First-principles data

ordered CaIn₀.₅Ga₃.₅ [P4̄m2, #115]
functional: r2SCAN
states at the Fermi level per eV per atom of its element (Ca 3d): 0.13
states at the Fermi level per eV per atom of its element (In 5s): 0.078
states at the Fermi level per eV per atom of its element (In 5p): 0.13
states at the Fermi level per eV per atom of its element (Ga 4s): 0.042
states at the Fermi level per eV per atom of its element (Ga 4p): 0.16